formula  symmetry  case  method  remark  formation energy per atom [eV/atom]
cubic NaAg2AlBr6  #225  -  DFT-HSE06  -  -0.79
orthorhombic MgLaZn2In  #22  chemically ordered, F222  MACE-MPA-0 (machine-learned potential)  -  -0.36
CsHgZn3As3  Pmm2  -  DFT-r2SCAN  -  -0.27
hexagonal Co3GeTe2  #194  -  r²SCAN+rVV10  -  -0.06
cubic Ru2CoSi  #216  -  RPA@PBEsol  doubtful: it includes the strain energy of another functional's geometry  0.06
orthorhombic In2AlAs3  #63  -  DFT (LDA)  doubtful: it includes the strain energy of another functional's geometry  -0.11
FePtNi4  C2/m  -  DFT-r2SCAN  doubtful: it includes the strain energy of another functional's geometry  -0.14
monoclinic Cd4HgTe2Se3  #8  -  BLYP+D3  doubtful: it includes the strain energy of another functional's geometry  -0.49
tetragonal IrPtCu3Al5  #99  -  DFT-r2SCAN  -  -0.53
cubic HfCoCu4  #216  -  MACE-MPA-0 (machine-learned potential)  -  -0.06
trigonal SrHfP2O8  #164  -  DFT-r2SCAN  -  -3.14
triclinic Ag4Hg2Si2SeSTe6  #1  -  DFT-r2SCAN  doubtful: it includes the strain energy of another functional's geometry  -0.19
monoclinic Rb2ScSbS4  #10  -  DFT-HSE06  -  -1.28
monoclinic Ge3Hg3Se5Te  #12  -  DFT-HSE06  doubtful: it includes the strain energy of another functional's geometry  -0.09
rhombohedral Na3Ag3Sb2  #166  -  DFT-HSE06  -  -0.32
tetragonal Cd2ZnS3  #139  -  vdW-DF-C09  doubtful: it includes the strain energy of another functional's geometry  -0.70
rhombohedral GaAl4N2P3  #160  -  PET-MAD-S 1.6 (machine-learned potential)  -  -0.64
rhombohedral Na2Li2SrP2  #166  -  DFT-PBEsol  -  -0.68
monoclinic HfZr2S6  #12  -  vdW-DF-cx  doubtful: it includes the strain energy of another functional's geometry  -1.88
hexagonal PbZnSSe  #186  -  DFT-HSE06  -  -0.58
Co2Cu3In5  P3m1  -  PET-OMat-S (machine-learned potential)  -  0.25
tetragonal VPt3Zn2  #123  -  PET-MAD-S 1.6 (machine-learned potential)  -  -0.62
tetragonal CaLaIr4As4  #123  -  DFT (LDA)  doubtful: it includes the strain energy of another functional's geometry  -0.60
triclinic As4SeO7  #2  -  r²SCAN+D3(BJ)  doubtful: it includes the strain energy of another functional's geometry  -1.07
tetragonal CoAg6Al  #123  -  DFT-PBEsol  -  0.12
tetragonal CuSnF6  #87  -  DFT-PBEsol  -  -2.08
tetragonal Ag2PbSiO4  #82  -  DFT-PBEsol  -  -1.31
orthorhombic Ca3ZrTiRuO9  #38  -  MACE-MPA-0 (machine-learned potential)  -  -2.77
orthorhombic CuZn2AlTe4  #39  -  SevenNet-0 (machine-learned potential)  -  -0.43
Rb2SeCl6  Fm-3m  -  DFT-r2SCAN  -  -1.32
rhombohedral Pd2NiSi4  #166  -  SevenNet-l3i5 (machine-learned potential)  -  -0.37
trigonal PbCdSnS3  #156  -  DFT-r2SCAN  -  -0.59